Calculated properties

Ta4Rh5 [I4/mmm] by PET-OMat-S (machine-learned potential) (remark: doubtful: the cell is unstable against strain in DFT) -> shear modulus (Hill average) 82.82 GPa, Young's modulus (Hill average) 221.9 GPa, elastic constant C11 303.6 GPa, elastic constant C12 201.4 GPa, elastic constant C13 192.2 GPa, elastic constant C33 294.0 GPa
ordered LuAl₀.₅Ga₀.₅C [Pm, #6] by PET-MAD-S 1.6 (machine-learned potential) -> shear modulus (Hill average) 92.40 GPa, Young's modulus (Hill average) 215.2 GPa, energy of mixing from LuAlC and LuGaC in the Cmcm structure -6.609 meV/atom, Poisson's ratio (Hill average) 0.164, longitudinal speed of sound in a polycrystal 5.149 km/s, transverse speed of sound in a polycrystal 3.264 km/s
intermetallic TiMo₂ [I4/mmm, #139] by EAM (force field) -> shear modulus (Hill average) 96.14 GPa, Young's modulus (Hill average) 248.8 GPa, elastic constant C11 329.6 GPa, elastic constant C12 146.4 GPa, elastic constant C13 144.0 GPa, elastic constant C33 289.4 GPa
Na₃Li₃Zn₂NiO₆ [P31m, #157] by MACE-MPA-0 (machine-learned potential) -> shear modulus (Hill average) 39.93 GPa, Young's modulus (Hill average) 100.7 GPa, highest zone-centre vibration of the computed cell 514.1 cm⁻¹, energy of mixing from NaLiZnO2 and NaLiNiO2 in the P3m1 structure 3.278 meV/atom, Poisson's ratio (Hill average) 0.261, longitudinal speed of sound in a polycrystal 5.771 km/s
intermetallic Co₄Pt₅Cu [Cm, #8] by EAM (force field) -> shear modulus (Hill average) 49.17 GPa, Young's modulus (Hill average) 136.4 GPa, highest zone-centre vibration of the computed cell 279.5 cm⁻¹, Poisson's ratio (Hill average) 0.387, longitudinal speed of sound in a polycrystal 4.037 km/s, transverse speed of sound in a polycrystal 1.734 km/s
intermetallic Zr₂CoGa [P2₁/m, #11] by PET-OMat-S (machine-learned potential) (remark: doubtful: it relaxed to a cell whose proportions differ from the given one's by over 8%) -> shear modulus (Hill average) 40.07 GPa, Young's modulus (Hill average) 108.0 GPa, Poisson's ratio (Hill average) 0.348, longitudinal speed of sound in a polycrystal 4.898 km/s, transverse speed of sound in a polycrystal 2.364 km/s, elastic Debye temperature 301.8 K
ordered Sn₀.₅Ge₀.₅SSe [P2₁/m, #11] by rVV10 -> shear modulus (Hill average) 18.36 GPa, Young's modulus (Hill average) 47.33 GPa, Poisson's ratio (Hill average) 0.289
La₂NiPtO₆ (lanthanum nickel platinum oxide) [P2₁/c, #14] by MACE-MPA-0 (machine-learned potential) -> shear modulus (Hill average) 50.82 GPa, Young's modulus (Hill average) 136.2 GPa, Poisson's ratio (Hill average) 0.340, longitudinal speed of sound in a polycrystal 5.082 km/s, transverse speed of sound in a polycrystal 2.503 km/s, elastic Debye temperature 357.3 K
PbSn5SeS5 [P1] by PET-MAD-S 1.6 (machine-learned potential) -> shear modulus (Hill average) 15.09 GPa, Young's modulus (Hill average) 38.26 GPa, highest zone-centre vibration of the computed cell 240.0 cm⁻¹, Poisson's ratio (Hill average) 0.268, longitudinal speed of sound in a polycrystal 2.974 km/s, transverse speed of sound in a polycrystal 1.675 km/s
LaTiSb2 [P4/nmm] by PET-MAD-S 1.6 (machine-learned potential) -> shear modulus (Hill average) 32.35 GPa, Young's modulus (Hill average) 83.49 GPa, elastic constant C11 97.66 GPa, elastic constant C12 53.87 GPa, elastic constant C13 46.32 GPa, elastic constant C33 108.5 GPa
intermetallic Ta₅NbW [Cm, #8] by PET-OMAD-S (machine-learned potential) -> shear modulus (Hill average) 35.78 GPa, Young's modulus (Hill average) 100.7 GPa, highest zone-centre vibration of the computed cell 186.8 cm⁻¹, energy of mixing from Ta6W and Nb6W in the C2/m structure -4.219 meV/atom, Poisson's ratio (Hill average) 0.407, longitudinal speed of sound in a polycrystal 3.760 km/s
ordered FeAsTe₀.₅Se₀.₅ [P1̄, #2] by PET-OMat-S (machine-learned potential) -> shear modulus (Hill average) 82.95 GPa, Young's modulus (Hill average) 204.9 GPa, highest zone-centre vibration of the computed cell 343.9 cm⁻¹, energy of mixing from FeAsTe and FeAsSe in the P21/c structure 15.43 meV/atom, Poisson's ratio (Hill average) 0.235, longitudinal speed of sound in a polycrystal 5.627 km/s
intermetallic Ag₄Cu₃Al [R3m, #160] by SevenNet-0 (machine-learned potential) -> shear modulus (Hill average) 20.73 GPa, Young's modulus (Hill average) 58.10 GPa, elastic constant C11 133.1 GPa, elastic constant C12 90.06 GPa, elastic constant C13 74.68 GPa, elastic constant C33 138.2 GPa
Ca4MgZn3 [I4/mmm] by MACE-MPA-0 (machine-learned potential) -> shear modulus (Hill average) 18.09 GPa, Young's modulus (Hill average) 44.47 GPa, elastic constant C11 43.26 GPa, elastic constant C12 20.25 GPa, elastic constant C13 18.21 GPa, elastic constant C33 46.18 GPa
intermetallic SrCuBi [Cmcm, #63] by DFT-PBEsol -> shear modulus (Hill average) 30.07 GPa, Young's modulus (Hill average) 74.18 GPa, Poisson's ratio (Hill average) 0.234, longitudinal speed of sound in a polycrystal 3.405 km/s, transverse speed of sound in a polycrystal 2.008 km/s, elastic Debye temperature 221.5 K
Pb₂ZrSnO₆ (lead zirconium tin oxide) [R3, #146] by MACE-MPA-0 (machine-learned potential) -> shear modulus (Hill average) 52.07 GPa, Young's modulus (Hill average) 133.7 GPa, highest zone-centre vibration of the computed cell 699.8 cm⁻¹, energy of mixing from PbSnO3 and PbZrO3 in the R3c structure -8.539 meV/atom, Poisson's ratio (Hill average) 0.283, longitudinal speed of sound in a polycrystal 4.578 km/s
ordered Al₀.₂₅Ga₀.₇₅O [C2, #5] by DFT-PBEsol -> shear modulus (Hill average) 52.31 GPa, Young's modulus (Hill average) 133.6 GPa, highest zone-centre vibration of the computed cell 670.0 cm⁻¹, energy of mixing from GaO and AlO in the Immm structure -25.17 meV/atom, Poisson's ratio (Hill average) 0.277, longitudinal speed of sound in a polycrystal 6.011 km/s
ordered Ba₁.₅Sr₀.₅InGaO₅ [P1, #1] by MACE-MPA-0 (machine-learned potential) -> shear modulus (Hill average) 44.70 GPa, Young's modulus (Hill average) 115.5 GPa, highest zone-centre vibration of the computed cell 681.6 cm⁻¹, energy of mixing from Ba2InGaO5 and Sr2InGaO5 in the Ima2 structure 2.990 meV/atom, Poisson's ratio (Hill average) 0.292, longitudinal speed of sound in a polycrystal 5.095 km/s
RbLiZnSe₂ (rubidium lithium zinc selenide) [I4̄m2, #119] by DFT-r2SCAN -> shear modulus (Hill average) 18.21 GPa, Young's modulus (Hill average) 45.15 GPa, elastic constant C11 70.02 GPa, elastic constant C12 9.07 GPa, elastic constant C13 14.89 GPa, elastic constant C33 45.41 GPa
Sc₇SnGeTe₂ [Cm, #8] by PET-OMat-S (machine-learned potential) -> shear modulus (Hill average) 33.09 GPa, Young's modulus (Hill average) 85.60 GPa, highest zone-centre vibration of the computed cell 260.5 cm⁻¹, energy of mixing from Sc7Ge2Te2 and Sc7Sn2Te2 in the Imm2 structure 1.815 meV/atom, Poisson's ratio (Hill average) 0.293, longitudinal speed of sound in a polycrystal 4.807 km/s
Ta3V2C5 [I4/mmm] by PET-OMAD-S (machine-learned potential) -> shear modulus (Hill average) 170.9 GPa, Young's modulus (Hill average) 429.8 GPa, elastic constant C11 531.0 GPa, elastic constant C12 240.7 GPa, elastic constant C13 131.5 GPa, elastic constant C33 591.6 GPa
ordered Mo₀.₅W₂.₅Al₄ [Cmmm, #65] by PET-MAD-S 1.6 (machine-learned potential) -> shear modulus (Hill average) 80.22 GPa, Young's modulus (Hill average) 206.6 GPa, highest zone-centre vibration of the computed cell 351.7 cm⁻¹, Poisson's ratio (Hill average) 0.287, longitudinal speed of sound in a polycrystal 5.308 km/s, transverse speed of sound in a polycrystal 2.899 km/s
GaFe3N4 [P-43m] by MACE-MPA-0 (machine-learned potential) -> shear modulus (Hill average) 27.59 GPa, Young's modulus (Hill average) 72.03 GPa, highest zone-centre vibration of the computed cell 274.4 cm⁻¹, energy of mixing from GaN and FeN in the F-43m structure 169.0 meV/atom, Poisson's ratio (Hill average) 0.305, longitudinal speed of sound in a polycrystal 4.105 km/s
intermetallic Ir₆NiGa₅ [Immm, #71] by DFT-r2SCAN (remark: doubtful) -> shear modulus (Hill average) 90.86 GPa, Young's modulus (Hill average) 243.1 GPa, Poisson's ratio (Hill average) 0.338, longitudinal speed of sound in a polycrystal 4.835 km/s, transverse speed of sound in a polycrystal 2.393 km/s, elastic Debye temperature 334.9 K
YZn2Ga2 [I4/mmm] by PET-OMAD-S (machine-learned potential) -> shear modulus (Hill average) 36.75 GPa, Young's modulus (Hill average) 95.46 GPa, elastic constant C11 112.1 GPa, elastic constant C12 58.67 GPa, elastic constant C13 60.43 GPa, elastic constant C33 130.0 GPa
YLu₂AlLa₁₂O₄ [Pmm2, #25] by MACE-MPA-0 (machine-learned potential) -> shear modulus (Hill average) 31.39 GPa, Young's modulus (Hill average) 79.45 GPa, highest zone-centre vibration of the computed cell 293.2 cm⁻¹, energy of mixing from YLuLa6O2 and LuAlLa6O2 in the Pmma structure 9.108 meV/atom, Poisson's ratio (Hill average) 0.265, longitudinal speed of sound in a polycrystal 3.826 km/s
LaTaSi₃ (lanthanum tantalum silicide) [P6₃/mmc, #194] by PET-OMAD-S (machine-learned potential) -> shear modulus (Hill average) 69.47 GPa, Young's modulus (Hill average) 175.6 GPa, elastic constant C11 237.3 GPa, elastic constant C12 94.69 GPa, elastic constant C13 58.05 GPa, elastic constant C33 223.5 GPa
intermetallic Ni₂CuAl [I4̄m2, #119] by EAM (force field) -> shear modulus (Hill average) 32.65 GPa, Young's modulus (Hill average) 85.91 GPa, elastic constant C11 95.06 GPa, elastic constant C12 61.40 GPa, elastic constant C13 70.30 GPa, elastic constant C33 110.5 GPa
MgTi3O6 [R-3] by SevenNet-l3i5 (machine-learned potential) -> shear modulus (Hill average) 56.78 GPa, Young's modulus (Hill average) 147.9 GPa, elastic constant C11 266.1 GPa, elastic constant C12 115.8 GPa, elastic constant C13 68.33 GPa, elastic constant C33 151.3 GPa
CuAsO₂ [C2, #5] by MACE-MPA-0 (machine-learned potential) -> shear modulus (Hill average) 20.74 GPa, Young's modulus (Hill average) 55.68 GPa, Poisson's ratio (Hill average) 0.342, longitudinal speed of sound in a polycrystal 4.426 km/s, transverse speed of sound in a polycrystal 2.168 km/s, elastic Debye temperature 287.5 K
Ba4SSe3 [Pmmm] by DFT-PBEsol -> shear modulus (Hill average) 23.53 GPa, Young's modulus (Hill average) 59.40 GPa, Poisson's ratio (Hill average) 0.262
ordered YSc₀.₅Al₀.₅N₂ [I4̄, #82] by PET-OMat-S (machine-learned potential) -> shear modulus (Hill average) 42.52 GPa, Young's modulus (Hill average) 115.1 GPa, elastic constant C11 170.7 GPa, elastic constant C12 116.4 GPa, elastic constant C13 112.9 GPa, elastic constant C33 153.2 GPa